Simulation summary

tetragonal B2BaIr2 [I4/mmm], (103) face, outermost layer a half layer of Ba, subsurface B by DFT (r2SCAN) → isotropic surface stress f (tensile positive) -1.0 N/m
tetragonal CaGaN [P4/nmm], (001) face, outermost layer Ca, subsurface N by DFT (r2SCAN) → specific surface energy 0.9 J m-2
monoclinic Hf2NiP [P21/m], (10-1) face, outermost layer NiP, subsurface 2 Hf by DFT (r2SCAN) → work function φ 4.2 eV
perovskite H3LiNi, (110) face, outermost layer a half layer of H, subsurface LiNiH by DFT (r2SCAN) → work function φ 4.7 eV
ilmenite-type zinc metastannate, Zn_Sn by r2SCAN with HSE06 band edges → (-/2-) defect level above the top of the valence band 1.79 eV, (-/2-) defect level below the bottom of the conduction band 1.56 eV
monoclinic Cu3O16P4Sn [Pm], (010) face, outermost layer 2 O, subsurface CuSnP2O4 by DFT (r2SCAN) → work function φ 7.8 eV
monoclinic Al2Cs3Sb3 [P21/m], Al_Sb, site 2e at 0.32 0.25 0.46 by r2SCAN+rVV10 with HSE06 band edges → number of unpaired spins in charge state +2 0.00, number of unpaired spins in charge state +1 1, number of unpaired spins in charge state 0 0.00, number of unpaired spins in charge state -1 1
RbIn5S8 [C2/m], interstitial In by hybrid DFT (HSE06) → (3+/+) defect level above the top of the valence band 1.69 eV, (3+/+) defect level below the bottom of the conduction band 0.64 eV